Computed values

| compound | space group | system | method | result |
|---|---|---|---|---|
| PtCu3RuTa | Cm, monoclinic | Cm atomic arrangement with 33% mixed pairs | HISS | DOS within ~0.4 eV of EF 0.415 states/eV per atom |
| BiSc4Se3 | Cmmm, orthorhombic | - | GGA-PBEsol | DOS within ~0.4 eV of EF 0.517 states/eV per atom; E − E(I4/mmm ordering) -31.13 meV/atom |